DFT results

Calculations on FePtGe$_2$ (iron platinum germanide) (P2$_1$/m, no. 11) with r²SCAN with spin-orbit coupling in second variation yield an orbital magnetic moment of the most magnetic atom (r2SCAN) of 0.042 μB.
Calculations on CrTc3O6 (P1) with r²SCAN+U yield a bulk modulus B of 234 GPa.
With DFT (r2SCAN), we obtain for InSiI$_5$ (P2$_1$/m, no. 11) a magnetization M of 0.00 Bohr magnetons per atom.
Calculations on intermetallic YCo$_2$ (P6$_3$/mmc, no. 194) with DFT (r2SCAN) yield a theoretical density of 7.31 g/cm³, a cohesion energy of 4.60 eV/atom and a DOS at E$_F$ of 0.745 per eV per atom.
Calculations on CeOsB$_2$ (cerium osmium boride) (Pnma, no. 62) with DFT (r2SCAN) yield an E$_f$ of -0.57 eV/atom.
As measured, VSi2 (P6422) has a density of 4.6 g/cm³ (300 K). With DFT (r2SCAN), we obtain for C40 VSi$_2$ (P6$_4$22, no. 181) a theoretical density of 4.75 g/cm³, an energy relative to competing phases of -115 meV/atom, a cohesion energy of 5.13 eV/atom and a DOS at E$_F$ of 0.52 per eV per atom.
Calculations on Cr$_3$F$_8$ (chromium fluoride) (P2, no. 3) with DFT (r2SCAN) yield a computed bandgap of 1.40 eV.
Calculations on TlZrSe2 (P63/mmc) with DFT (r2SCAN) yield a maximum magnetic moment on an individual atom of 0.45 μB, a spontaneous magnetization of 0.11 T, a spin polarization ratio at the Fermi energy (absolute value) of 45 % and a ferromagnetic stabilization energy relative to the lowest competing magnetic order of 1 meV per magnetic atom.
With PBE linear response, we obtain for FeCoSi (P-3m1) (transition: Curie) a θ$_{CW}$ (linear response) of 901 K, a magnon band width W$_{mag}$ (linear-response method) of 713 meV and a linear-response spin-wave stiffness constant of 393 meV Å².
Calculations on GdMnO3 (Pnma) with r²SCAN+U yield a magnetization M of 0.60 Bohr magnetons per atom.
Calculations on BaCuAs (barium copper arsenide) (P6$_3$/mmc, no. 194) with the RPA on formation and cohesion (on PBEsol's orbitals) yield a cohesive energy E$_{coh}$ from ACFDT-RPA of 3.50 eV/atom.
With DFT (r2SCAN), we obtain for Cs$_2$AgTcBr$_6$ (cesium silver technetium bromide) (Fm$\bar{3}$m, no. 225) an E$_f$ of -1.16 eV/atom.
With DFT (r2SCAN), we obtain for brown phase BaNd$_2$CuO$_5$ (remark: 4f moments left out; the magnetic order is undecided) a magnetization M of 0.11 Bohr magnetons per atom.
Calculations on Rb$_2$CuAuBr$_6$ (rubidium copper gold bromide) (C2/m, no. 12) with DD-r²SCANH with spin-orbit coupling yield a minimum direct energy gap less the fundamental gap with the dielectric-dependent hybrid DD-r²SCANH of 0.06 eV.
Calculations on KMgP (P213) with HSEsol yield an E$_f$ of -0.56 eV/atom.
Experimentally, Li2WO4 (R-3) has a formation enthalpy of -1603 kJ/mol, or -2.373 eV/atom. With r²SCAN+rVV10, we obtain for Li2WO4-IV (C2/c) an E$_f$ of -2.42 eV/atom.